Computed values

Formula, Symmetry, Method, Mean atomic volume [Å³/atom]
Na3Eu3GaSb4, P63mc, r²SCAN+rVV10, 31
orthorhombic Zr6ZnIn5, "Cmmm, #65", DFT (r2SCAN), 21
tetragonal Ce4ThO10, "I4/m, #87", DFT (r2SCAN), 14
trigonal KNaPuBr6, "P-31c, #163", r²SCAN+rVV10, 35
orthorhombic ScInSn, "Cmcm, #63", DFT (r2SCAN), 23
monoclinic Ba3YAl2O8, "P2/c, #13", DFT (r2SCAN), 16
monoclinic Na3CeNp2S6, "C2/m, #12", DFT (r2SCAN), 24
MgCrPuO6, P-31c, r²SCAN+U, 11